First-principles data

perovskite CaTiO3 with 1 Bi for Ca and 1 K for Ca in 8 formula units, lowest arrangement found, stress-free, space group Pmm2, pseudocubic axes a ≤ b ≤ c; PBEsol on r2SCAN+rVV10 geometries (remark: not checked against measurements; functionals give different space groups); mean Born effective charge of Ca along a 2.54 e; mean Born effective charge of Ca along b 2.56 e; mean Born effective charge of Ca along c 2.59 e; mean Born effective charge of Bi along a 4.35 e; mean Born effective charge of Bi along b 4.95 e; mean Born effective charge of Bi along c 4.16 e